DFT results

According to r²SCAN, V$_{2}$N (divanadium nitride) (No. 164) (fixed Ta$_{2}$N cell) has a computed band gap of 0.0 eV.
At the HSE06 level, CdBe$_{3}$SeTe$_{3}$ (No. 25) shows a computed band gap of 2.8 eV.
According to HSE06, a 2D form of Mn$_{2}$AsPS$_{6}$ (strained +6% along both in-plane axes) has a computed band gap of 0.0 eV.
At the GW (G₀W₀@PBE) level, rock-salt magnesium selenide (No. 225) (under uniaxial strain of -0.75% in the [110] direction) shows a computed band gap of 2.8 eV. As measured, unstrained MgSe (zinc blende, F-43m) has a band gap of 4.05 eV (300 K).
According to PBE, ordered In$_{0.5}$Ga$_{0.5}$Te (No. 160) (remark: doubtful: the gap is so narrow that the bands may be crossed or inverted) has a computed band gap of 0.1 eV.
At the PBE level, CSi$_{7}$ (No. 8) ((001) plane strained biaxially by -1.5%) shows a computed band gap of 0.0 eV.
At the RPBE level, ordered In$_{0.5}$Al$_{0.5}$N (No. 160) shows a computed band gap of 0.8 eV. When In0.5Al0.5N (alloy, wurtzite, P63mc) is measured, the optical gap is 2.56 eV (film, sputtered on sapphire, degenerate n-type 10^20-10^21 cm-3, Burstein-Moss shifted).
At the PBE level, Co$_{2}$Pd intermetallic (No. 139) shows a computed band gap of 0.0 eV.